Computed values

According to PET-OMat-S (machine-learned potential), hexagonal NbRuB (space group P-62m) has a G_Hill of 114.7 GPa, a Hill Young's modulus EH of 300.0 GPa, an elastic stiffness constant C11 of 433.4 GPa, an elastic stiffness constant C12 of 153.9 GPa, an elastic stiffness constant C13 of 226.0 GPa and an elastic stiffness constant C33 of 288.2 GPa. At the MACE-MPA-0 (machine-learned potential) level, rhombohedral lithium bismuthate (space group R-3c) shows a G_Hill of 50.55 GPa, a Hill Young's modulus EH of 130.6 GPa, an elastic stiffness constant C11 of 179.9 GPa, an elastic stiffness constant C12 of 76.35 GPa, an elastic stiffness constant C13 of 70.34 GPa and an elastic stiffness constant C33 of 153.0 GPa. At the MEAM (force field) level, orthorhombic Mn2FeNi3 (space group Cmmm) (remark: doubtful: it relaxed to a cell whose proportions differ from the given one's by over 8%) shows a G_Hill of 63.35 GPa, a Hill Young's modulus EH of 168.7 GPa, a Poisson's ratio from the Hill-averaged bulk and shear moduli of 0.331, a longitudinal sound velocity vl (polycrystalline) of 5.555 km/s, a transverse elastic wave velocity in the polycrystal of 2.791 km/s and a Debye temperature ΘD from the average sound velocity of 411.3 K. According to PET-OMAD-S (machine-learned potential), trigonal MgCdZnS3 (space group P3m1) has a G_Hill of 20.98 GPa, a Hill Young's modulus EH of 56.60 GPa, an elastic stiffness constant C11 of 95.04 GPa, an elastic stiffness constant C12 of 47.56 GPa, an elastic stiffness constant C13 of 41.99 GPa and an elastic stiffness constant C33 of 109.0 GPa.